DFT results

Crystal	System	Method	Remark	Result
polar orthorhombic (Pca21) ZrO2	(101) film at 0% biaxial strain, uniform polarization reversal through the tetragonal structure	DFT (r2SCAN)	the same calculation in r2SCAN+rVV10 missed its lab check; real films switch at far lower fields	ideal coercive field from the steepest point of the switching energy profile, forward 11.1 MV/cm; intrinsic switching field from the maximum slope of the energy path, backward 10.8 MV/cm
amorphous ternary oxide containing indium and gallium in a mole ratio of 2 to 1	O atom (bonded to 4 In; to 3 In without the defect; 3.45 Å from the defect) at interstitial H (charge -1; as a hydroxyl; nearest metals Ga at 2.4 Å, In at 2.6 Å, Ga at 2.8 Å, In at 3.0 Å and In at 3.1 Å)	HSE06 on r2SCAN geometries	such values missed their lab check; a learned potential made the glass; metals trap two of the electrons, and in HSE06 such forms are almost never as stable as charge +1	C_Q (e²qQ/h) of ¹⁷O 2.69 MHz
LaAlO₃ with an amorphous structure	reaction La-O + H2 → La-H + H-O of one molecule with one La-O bond, at one 2.22 Å bond picked for a low product, with the attacked La bonded to 6 O, and the leaving O to 3 La at angles of 118° and 127° to the bond	r2SCAN on r2SCAN+rVV10 geometries	the same calculation in r2SCAN+rVV10 missed its lab check on reaction energies; a learned potential made the glass; the search is unsure in glasses with a metal; the attacked bond doesn't fully break	overall reaction energy from the free gas molecule and guest-free glass to the product (negative if downhill) -0.09 eV
amorphous HfO₂ with a surface fluorine density of 6.7 nm⁻²	W atom (bonded to 6 F, and to O of the surface) of intact adsorbed WF6, coverage 0.84 per nm²	HSE06 ΔSCF on r2SCAN+rVV10 geometries	its lab check passed, but had no case like this; one small patch, and a learned potential made the glass; the surface is metastable, as it has a lower form; its calibration, in a metal, may not carry over; a bond of the surface opens; less sure, as electrons probably drifted into a level that the hole pulls down; functionals disagree widely; less sure for a transition metal in a compound	binding energy Eb of the tungsten 4f7/2 level with respect to the vacuum level of the surface without adsorbates (calibrated to one measured line) 43.35 eV
HCOOH adsorption on clean P6_3mc ZnO(10-10)	coverage 0.75 per nm², reacted: split into CHO2 (on Zn) and H (on O), 1 O-H bond opened	r2SCAN+rVV10	other products may be lower	reactive adsorption energy from the gas (negative if exothermic) -2.40 eV
rock-salt BaO with 4 Ca for Ba in 16 formula units	one quasi-random cell, stress-free, space group P1, pseudocubic axes a ≤ b ≤ c, single domain at 0 K and fixed strain	r2SCAN+rVV10 with PBEsol's Born charges and ε∞	not checked against measurements; the cell is polar, so this may be a frozen ferroelectric's response	a-axis large-signal dielectric constant κ for a ±1 MV/cm field swing 56.6; electric-field-induced polarisation at 1 MV/cm along the stiffer of the ±a directions 4.03 μC cm⁻²; energy-storage density W at E = 1 MV/cm (E ∥ a, stiffer sense) 1.91 J/cm³; a-axis polarisation induced by a field of 1 MV/cm in the more polarisable sense 5.81 μC cm⁻²; Wst (1 MV/cm, E ∥ a, softer sense) 3.06 J/cm³
ethylenediamine-mediated hydrolysis of the Si–O linkage in the SiO₂ model compound Si(OSiH₃)₃-OH under aqueous conditions	3 further explicit waters, etchant at 1 mol/L, an alternative to the lowest path found, associative path	PBE0-D3(BJ)/SMD//B3LYP-D4	this method missed its lab check	Gibbs energy of activation at 25 °C taken as the largest increase from the reactants or any preceding minimum 64.4 kJ/mol
gallium vacancy in the vicinity of the interface between a pseudomorphic Al₀.₅Ga₀.₅N layer and GaN(0001)	1.0 Å into the Al0.5Ga0.5N from interface 2, the N face, (000-1), of GaN against Al0.5Ga0.5N, at a site bonded to 4 N	hybrid DFT (HSE06)	one site in one model; the defect moves or rebonds away from this site; this method missed its lab check	+3/0 trap level above the GaN valence band edge 0.62 eV; conduction band minimum of GaN minus the (+3/0) charge transition level 2.59 eV; +3/0 trap level above the Al₀.₅Ga₀.₅N valence band edge 0.98 eV; conduction band minimum of Al₀.₅Ga₀.₅N minus the (+3/0) charge transition level 3.17 eV